Computed values

| Crystal | System | Method | Remark | Result |
|---|---|---|---|---|
| amorphous In-Ga oxide (In:Ga = 1:2) | O atom (bonded to 2 In and 1 Ga; 3.50 Å from the defect) at interstitial H (charge +1; as a hydroxyl; nearest metals Ga at 2.5 Å, In at 2.6 Å, In at 2.6 Å, In at 2.9 Å and In at 2.9 Å) | HSE06 on r2SCAN geometries | such values missed their lab check; a learned potential made the glass; includes a lasting rearrangement of the glass | ¹⁷O quadrupolar coupling constant C_Q 5.54 MHz |
| reaction Rh(EtCp)(cod)* → Rh(EtCp)* + cod* on Rh(111) | cod: 1,5-cyclooctadiene | harmonic transition-state theory on RPBE//rev-vdW-DF2 | DFT didn't follow the whole path; the reactant is unbound in this method, so this means little | log₁₀ of the forward rate constant kf (s⁻¹) at 200 °C -5.3; log₁₀ of the forward rate constant kf (s⁻¹) at 300 °C -2.0; log₁₀ of the forward rate constant kf (s⁻¹) at 400 °C 0.3 |
| amorphous InGaZnO4 (cooled at 270 K/ps) | O atom (bonded to 2 In and 2 Zn; 2.91 Å from the defect) at interstitial H (charge +1; as a hydroxyl; nearest metals Zn at 2.5 Å, Ga at 2.6 Å, In at 2.6 Å, Zn at 2.9 Å and In at 3.1 Å) | HSE06 on r2SCAN geometries | such values missed their lab check; a learned potential made the glass | ¹⁷O quadrupolar coupling constant C_Q 3.28 MHz |
| corundum (Al2O3) | H interstitial complexed with a Cl substitutional on O (H_i–Cl_O), in the q = +2 charge state | r2SCAN | such values missed their lab check, which had only other elements | initial-state shift in Al 2p core-electron binding energy (ΔCEBE) from its perfect-crystal value, for a single atom 1.6 Å from the defect center 1.20 eV; initial-state shift in Al 2p core-electron binding energy (ΔCEBE) from its perfect-crystal value, for a single atom 2.6 Å from the defect center 0.97 eV; initial-state shift in Al 2p core-electron binding energy (ΔCEBE) from its perfect-crystal value, for a single atom 2.7 Å from the defect center 0.68 eV; initial-state shift in Al 2p core-electron binding energy (ΔCEBE) from its perfect-crystal value, for a single atom 3.0 Å from the defect center 0.74 eV; initial-state shift in Al 2p core-electron binding energy (ΔCEBE) from its perfect-crystal value, for a single atom 3.5 Å from the defect center 0.63 eV; initial-state shift in Al 2p core-electron binding energy (ΔCEBE) from its perfect-crystal value, for a single atom 3.6 Å from the defect center 0.51 eV |
| F on O's site in amorphous In-Ga-Zn oxide (In:Ga:Zn = 3:1:1) | at an O site originally bonded to Zn at 1.92 Å, In at 2.06 Å, In at 2.08 Å, Fermi level at the conduction band minimum, against ½F2 and ½O2 | r2SCAN | a learned potential made the glass; not checked against measurements; one site in one model; the ion has left its site, so it's more like an interstitial near a neutral vacancy; in a larger cell the conduction band may take its electrons | formation energy at charge -1 -0.10 eV |
| amorphous Ga-Zn oxide (Ga:Zn = 1:1) | O atom (bonded to 2 Ga; to 2 Ga and 1 Zn without the defect; 3.57 Å from the defect) at interstitial H (charge -1; as a hydroxyl; nearest metals Ga at 2.3 Å, Zn at 2.5 Å, Zn at 2.8 Å, Zn at 2.9 Å and Zn at 3.0 Å) | r2SCAN | not checked against measurements; a learned potential made the glass; metals trap two of the electrons, and in HSE06 such forms are almost never as stable as charge +1; includes a lasting rearrangement of the glass; without the cell's charged background, about 0.2 eV higher per unit of positive charge; with the core hole its sign may differ | initial-state O 1s core-level binding energy shift relative to the O average in the defect-free film -0.39 eV; initial-state contribution to the O 1s binding energy shift, referenced to the same atom with no defect present -0.30 eV |
| loss of one Cl atom from adsorbed TiCl4 to the N/Ti-terminated TiN(100) surface, leaving TiCl3* and Cl* | - | r2SCAN+rVV10//rev-vdW-DF2 | this method puts whole depositions too far uphill | reaction energy with each species adsorbed separately 0.88 eV |
| TiO2 (anatase, 8 f.u.) with Ti partially replaced by 2 Sc and 1 W | lowest-energy configuration found, relaxed at zero stress, space group Cm, ideal anatase axes a ≤ b, single domain, clamped, 0 K | r2SCAN+rVV10 with PBEsol's Born charges and ε∞ | this method missed its lab check; functionals disagree on whether it's polar; the cell is polar, so this may be a frozen ferroelectric's response | a-axis relative permittivity between −1 and +1 MV/cm 77.9; field-induced polarization along a at 1 MV/cm 6.81 μC/cm²; stored energy density ∫E dP from 0 to 1 MV/cm along a 2.53 J/cm³ |